SnP$_{2}$O$_{6}$F$_{2}$ (space group P$\bar{3}$), 2D slab, 1 layer | HLE17 | EA 5.70 eV
ScLuY$_{2}$O$_{6}$(11$\bar{2}$0) surface (space group P$\bar{6}$m2), 7.2 Å film | DFT-PBEsol | EA 1.82 eV
titanium trisulphide (TiS$_{3}$), neutral Ti$_{\mathrm{S}}$ defect (4-fold site) in a sheet, 32-atom cell | DFT-r2SCAN (remark: doubtful) | EA 5.94 eV
SnInTe, 2D slab | TPSS | EA 4.40 eV